First-principles data

| compound | space group | system | theory | remark | result |
|---|---|---|---|---|---|
| the aqueous cleavage of the Si-O bond of Si(OH)2F-OSi(OH)3 (a cluster model of SiO2) by HF | - | no further explicit waters, etchant at 1 mol/L, associative path | ωB97M-V/C-PCM//B3LYP-D4 | this method missed its lab check | maximum Gibbs energy rise from the reactants or any minimum to a later transition state at 25 °C 99.2 kJ/mol; base-10 logarithm of the per-bond Eyring rate in s⁻¹ at 25 °C and an etchant concentration of 1 mol L⁻¹ -4.6 |
| an O vacancy with added Cl near the interface of amorphous HfO2 on amorphous SiO2 | - | 0.3 Å into the amorphous HfO2 from interface 1 | HISS | one site in one model; a lower structure may be missing; not checked against measurements | energy released on binding a free Cl atom, with the Fermi level at the valence-band maximum of amorphous HfO2 -0.19 eV; Cl binding energy with EF at midgap of a-HfO2 (free-atom reference, positive = bound) 2.98 eV |
| wurtzite Zn0.67Mg0.33O(0001) film sandwiched between two Ta(110) electrodes under short-circuit boundary conditions | - | 8 cation planes thick, ordered alloy with zigzag chains of the rarer cation, bcc Ta strained to fit the film, single domain | r2SCAN+rVV10 | not checked against measurements; an interface reacted; carriers spilled into the film in r2SCAN+rVV10, so barriers and fields reflect a pinned band edge, not the interface | electric field in the film perpendicular to the interfaces (positive in the polarisation direction) 0.6 MV/cm |
| the reaction CH3CH2I* → CH2CH2I* + H* on Mo(110) precovered with 1.7 PhEt per nm² | - | 1.75 nm² cell, PhEt: ethylbenzene | r2SCAN+rVV10//rev-vdW-DF2 | the same calculation in rev-vdW-DF2 missed its lab check on clean surfaces' barriers; the layer rearranges into a higher form than its reference, and a lower one may exist; the search may have missed a lower arrangement of the layer; the clean surface's value is doubtful; the saddle is mainly another motion than the bond's breaking; a reactant or product has no intact minimum; the clean surface's cell may differ in width; further bonds break past the saddle | change in transition-state energy from the clean surface, with both energies relative to the gas 0.37 eV |
| MoO2Br2(a) → MoOBr2(a) + O(a) on Si-terminated t-MoSi2(112) predosed to a coverage of 19.4 Mo atoms/nm² | - | 1.24 nm² cell | harmonic transition-state theory on RPBE//rev-vdW-DF2 | the surface itself rearranges; an adsorbed state may be short-lived; it may split as it lands; the barrier may be far too high, as the path may not begin at the reactant's lowest pose; may be too fast, as any rise to the separated fragments isn't counted | log10 of the forward rate coefficient in s⁻¹ at 200 °C 3.2; log10 of the forward rate coefficient in s⁻¹ at 300 °C 4.9; log10 of the forward rate coefficient in s⁻¹ at 400 °C 6.1 |
| the aqueous cleavage of the Si-O bond of SiF3-OSiH3 (a cluster model of SiO2) by acetic acid | - | 3 further explicit waters, etchant at 1 mol/L, associative path | ωB97M-V/C-PCM//B3LYP-D4 | this method missed its lab check | Gibbs energy ΔG at 25 °C of the third intermediate (an adduct) referenced to infinitely separated reactants 40.0 kJ/mol; Gibbs free energy change at 25 °C on going from the separated reactants to transition state 4 (breaking of the Si-O bond) 57.0 kJ/mol; relative Gibbs energy of the post-reaction complex (25 °C, separated reactants as zero) 41.0 kJ/mol |
| Ti2N | P42/mnm | interstitial S, S takes a site of N and pushes that atom out, under 1 bar of S2, if no compound forms | RPBE on rescaled r2SCAN geometries | not checked against measurements; the lowest interstitial has a host atom off its site, which may take a high barrier to reach; in the undisturbed crystal it would dissolve less, bind to vacancies more strongly and perhaps move faster | common logarithm of the equilibrium S-to-host atom ratio in solid solution at 400 °C -3.0; common logarithm of the equilibrium S-to-host atom ratio in solid solution at 800 °C -3.7 |
| MgZnSe2 | P-4m2 | Ni on Zn's site, an ordered alloy | DD-RSH-CAM | - | distance between Ni and its nearest neighbor Se in the 0 charge state 2.48 Å; displacement of Ni from the lattice site in charge state 0 0.10 Å |
| GeSe glass | - | reaction Ge-Ge + CH3OH → Ge-OCH3 + H-Ge of one molecule with one Ge-Ge bond, mean over 3 typical bonds | r2SCAN+rVV10 | this method missed its lab check on reaction energies; a learned potential made the glass; many such bonds gave no path; at some sites the attacked bond doesn't fully break; at some sites it includes a lasting rearrangement of the glass | product-state energy with the free molecule plus empty glass as the zero of energy (negative = more stable) 1.13 eV |
| O at the site of an arsenic dangling bond with three Ga neighbours, near the interface of a HfO2 on GaAs(110) stack | - | 1.1 Å into the GaAs from interface 2, the lower (110) face of GaAs against HfO2 | DFT-r2SCAN | one site in one model; the defect moves or rebonds away from this site; not checked against measurements | passivation reaction energy (negative if exothermic) exchanging atoms with O2 molecules and grey As (Fermi level at mid-gap of GaAs) -2.44 eV |
| amorphous In-Zn mixed oxide with a molar In-to-Zn ratio of 1:5 | - | O atom (bonded to 1 In and 3 Zn; 3.13 Å from the defect) at an O vacancy (charge 0; the missing O was bonded to 4 Zn; nearest metals Zn at 1.7 Å, Zn at 1.7 Å, Zn at 1.8 Å, Zn at 2.4 Å and Zn at 3.2 Å) | DFT-r2SCAN | not checked against measurements; a learned potential made the glass; with the core hole its sign may differ | initial-state O 1s core-level shift (CLS) from the mean O binding energy in the defect-free film 0.06 eV; initial-state ΔBE(O 1s) vs. the same atom without the defect 0.14 eV |
| subsurface interstitial N under the stepped Ir(211) surface | - | the most weakly bound atom of an adsorbed layer of 5.5 N atoms/nm² (4 per cell), with the others left on the surface, most stable site 2.15 to 4.3 Å deep | rev-vdW-DF2 | - | largest N-induced displacement of a host atom (all N atoms in the cell combined) 0.43 Å; lattice distortion energy of the host per cell, induced by all N atoms together 3.02 eV |
| Ru | P63/mmc, no. 194 | interstitial C paired with Cu substituting for Ru, 96-site supercell | RPBE on rescaled r2SCAN geometries | not checked against measurements | maximum binding energy among the configurations examined (attraction positive) 0.149 eV |
| diamond cubic Si | Fd-3m, no. 227 | Sb–Se defect pair (SbSi–SeSi), charge 0, spin 1/2, about C3v symmetry, nucleus: Sb with 3 Si at 2.54 to 2.55 Å, part of the defect, 3.94 Å from the atom with the most spin | DD-PBE0 on HSE06 geometries | probably depends on the cell's size | e²qQ/h for ¹²¹Sb 214 MHz; spin density integrated over the atom's Voronoi cell 0.007 electrons |
| the aqueous equilibrium [Bi(NO3)(H2O)7]²⁺ + NO3⁻ ⇌ [Bi(NO3)2(H2O)4]⁺ + 3 H2O | - | ligand, in any protonation state: nitrate | PBE0-D3(BJ)/SMD//B3LYP-D4 with 12 explicit outer waters | the same calculation in ωB97M-V/SMD missed its lab check; the method's mean absolute error on like measurements is 3.3 log units; a species often fell apart among outer waters; a structure keeps a stray imaginary mode | log10 K_assoc at T = 25 °C 3.5 |
| amorphous In-Zn mixed oxide with a molar In-to-Zn ratio of 2:1 | - | O atom (bonded to 3 In; 3.69 Å from the defect) at interstitial H (charge -1; as a hydroxyl; nearest metals In at 2.6 Å, In at 2.8 Å, In at 2.8 Å, In at 2.8 Å and In at 3.2 Å) | LAK on r2SCAN geometries | such values missed their lab check; a learned potential made the glass; it may ionize in a larger cell; metals trap two of the electrons, and in HSE06 such forms are almost never as stable as charge +1; includes a lasting rearrangement of the glass | ¹⁷O quadrupole coupling C_Q (eQV_zz/h) 4.34 MHz |
| oxygen interstitial near the heterointerface of an amorphous Al2O3 film on amorphous InGaZnO4 | - | 0.9 Å into the amorphous Al2O3 from interface 2, bonded to 2 O at charge +2, bonded to 3 Al at charge -2 | DFT-HSE06 | one site in one model; not converged with the cell's size; its depth differs with its charge; this method missed its lab check; includes rebonding | vertical trap level ET − EV(a-InGaZnO4) for charge +1 → 0 3.37 eV; lattice relaxation energy following the vertical +1 → 0 transition 2.08 eV; ΔQ (+1/0) 19.9 amu^½ Å |
| Mo diffusion along the coincidence interface of Rh(111) with O-terminated α-quartz SiO2(0001) | - | matched at 13:4 surface cells, rotated by 13.9°, SiO2 strained by -1.5% and -1.5% | DFT-PBEsol | the same calculation in r2SCAN missed its lab check; an idealized interface | excess energy of Mo on a substitutional site over the most favorable Mo configuration there 0.02 eV; energy of the Mo_Rh–V_Rh pair relative to the most stable Mo state there 0.00 eV |
| amorphous In-Zn mixed oxide with a molar In-to-Zn ratio of 5:1 | - | O atom (bonded to 4 In; 3.09 Å from the defect) at an O vacancy holding two H (charge +2; as one H on metal and a hydroxyl; the missing O was bonded to 3 In; nearest metals In at 2.0 Å, In at 2.3 Å, In at 2.7 Å, Zn at 2.8 Å and In at 3.5 Å) | DFT-r2SCAN | such values missed their lab check; a learned potential made the glass | ¹⁷O quadrupole coupling C_Q (eQV_zz/h) -1.87 MHz; asymmetry ηQ of the quadrupole coupling tensor 0.82 |
| amorphous Ga-Zn mixed oxide with a molar Ga-to-Zn ratio of 5:1 | - | O atom (neighbours Ga at 1.91 Å (which has 5 O), Zn at 1.92 Å (5 O), Ga at 2.07 Å (5 O), Zn at 2.13 Å (5 O); 3.68 Å from the defect) at an O vacancy (charge 0; the missing O was bonded to 3 Ga; nearest metals Ga at 1.6 Å, Ga at 1.7 Å, Ga at 2.1 Å, Zn at 2.8 Å and Ga at 3.0 Å) | DFT-r2SCAN | such values missed their lab check; a learned potential made the glass | ¹⁷O quadrupole coupling C_Q (eQV_zz/h) 2.72 MHz; asymmetry ηQ of the quadrupole coupling tensor 0.34 |
| C on Si's site with added F near the interface of nitrided SiO2 on the polar faces of 4H-SiC | - | 3.2 Å into the 4H-SiC from interface 1, the Si face, (0001), of 4H-SiC against nitrided SiO2 | HISS | one site in one model; the passivant doesn't stay bonded at the defect; the same calculation in HSE06 missed its lab check | (+1/0) charge transition level above the VBM of 4H-SiC 1.13 eV |
| rock salt AlN with Be on 8.33% of the cation sites and Zr on 8.33% of the cation sites | - | stress-free, one quasi-random Al40Be4Zr4N48 cell | r2SCAN+rVV10 | - | CN_eff(Al) 5.9; d_mean(Al), bond length 2.029 Å; CN_eff(Zr) 5.8; d_mean(Zr), bond length 2.139 Å; CN_eff(Be) 3.2; d_mean(Be), bond length 1.780 Å |
| the aqueous cleavage of the Ga-As bond of Ga(OH)2(H2O)-AsH2 (a cluster model of GaAs) by HF | - | 1 further explicit water, etchant at 1 mol/L, a path on which the metal first binds the new group | LC-ωPBE-D3(BJ)/SMD//B3LYP-D4 | this method missed its lab check; the metal has fewer neighbors than in many solids, so may react far more easily than its film; the metal may hold too few waters; ωB97M-V's barriers on metals are below measured ones | maximum Gibbs energy rise from the reactants or any minimum to a later transition state at 25 °C 59.9 kJ/mol; base-10 logarithm of the per-bond Eyring rate in s⁻¹ at 25 °C and an etchant concentration of 1 mol L⁻¹ 2.3 |
| rutile TiO2 | P42/mnm, no. 136 | Co replacing Ti (CoTi), charge -1, spin 2, about D2h symmetry, nucleus: O with 2 Ti at 1.93 to 1.94 Å and 1 Co at 1.97 Å, 1.97 Å from the atom with the most spin, mean of 2 alike | PBEsol on HSE06 geometries | the ground state is unsure | ¹⁷O Fermi contact term -14.4 MHz; electron–nuclear dipolar coupling constant T for ¹⁷O (A∥ = A_iso + 2T) -1.66 MHz; ¹⁷O quadrupolar coupling constant CQ -2.32 MHz; spin density integrated over the atom's Voronoi cell 0.139 electrons |